Within transition-state theory on r2SCAN+rVV10, the reaction [C4H10O3P]H* + Hf(MeCp)2Me(OMe) → [C4H10O3P]Hf(MeCp)2(OMe)* + CH4 (Hf(MeCp)2Me(OMe) = methoxo(methyl)bis(methylcyclopentadienyl)hafnium) at a full inhibitor layer of butylphosphonic acid (bound by BuPO3H2 → PC4H10O3* + ½ H2; 5.4 per nm²), less one molecule per cell, on bare tungsten(110) (1.48 nm² slab cell, gas phase at 10 Pa) (remark: not checked against measurements; the reference layer relaxed to a lower form; with estimated vibrations) is found to have a Arrhenius activation energy of the reaction from the adsorbed state (250 °C) of 1.43 eV, a log10 of the prefactor of the reaction from the adsorbed state in s⁻¹ (250 °C) of 9.7, a log10 of the rate constant of the reaction from the adsorbed state in s⁻¹ (250 °C) of -4.0 and a log10 of the reaction probability per collision (250 °C) of -17.7.